We ran HSE06 ΔSCF on r²SCAN+rVV10 geometries on a surface Si atom (bonded to 2 H and 2 Si; 0.1 Å above the adsorbate-free surface's top heavy atom) beside reacted SF6 (split into F4S (with no bond to the surface) and 2 × F (on Si)) on Si(100)-(2×1) with two H atoms per dimer, one at each end (at a coverage of 0.85/nm²) (remark: its lab check passed, but had no case like this; other products may be lower) and found that its silicon 2p3/2 ionisation energy referred to the adsorbate-free surface's vacuum level after calibration against a single measured line is 104.23 eV and its Si 2p3/2 BE shift from the substrate signal is 0.32 eV.

When a Si atom (in Cl4HOSi2; bonded to 3 Cl and Si) of the adsorbed product of the step O-Si(SiCl3)Cl2* + H2O → O-Si(SiCl3)Cl(OH)* + HCl (earlier: Si2Cl6 binds at O-H and loses Cl as HCl; SiCl3 = trichlorosilyl) on amorphous SiO2 surface with OH at an areal density of 4.1 nm⁻² (at a coverage of 0.69/nm²) is calculated with r²SCAN ΔSCF on r²SCAN+rVV10 geometries (remark: its lab check passed, but had no case like this; one small patch, and a learned potential made the glass; the surface is metastable, as it has a lower form; the product may have lower forms), the silicon 2p3/2 ionisation energy referred to the adsorbate-free surface's vacuum level after calibration against a single measured line is 108.53 eV, the Si 2p3/2 BE shift from the substrate signal is -0.33 eV, the Si 2p3/2 initial-state shift vs. the substrate line is 0.30 eV and the relaxation contribution to the Si 2p3/2 chemical shift with respect to the substrate peak is -0.63 eV.